First-principles data

wurtzite boron nitride, uniaxial strain ε = -2% along [11-20]; GGA-PBE; theoretical band gap Eg: 4.99 eV [experimental value: unstrained BN (phase not stated): band gap 6.4 eV (300 K, indirect)]
Al2In3P5 (I-4m2, No. 119), under biaxial strain of +1% in the (001) plane; GGA-PBEsol; me*: 0.15 mₑ
GaIn2Se3 (Immm, No. 71); r²SCAN; D_calc: 6.187 g/cm³; avg. NN distance rNN: 2.839 Å; cell length a: 4.019 Å; unit-cell edge length b: 5.888 Å; c lattice constant: 12.16 Å; avg. NN distance at the Se site (6 neighbors): 2.884 Å
ilmenite-type manganese metagermanate, under an applied pressure of 20 GPa; LDA; magnetic moment per atom: 0.00 μB/atom